Calculated properties

According to RPBE at r2SCAN's lattice, O-site N (N$_{O}$) in monoclinic InGaZnO$_4$ [P2/m] (Ga and Zn ordered in rows, charge 0, Cs symmetry) has an average N–Ga bond length over 2 bonds to the defect N of 1.912 Å.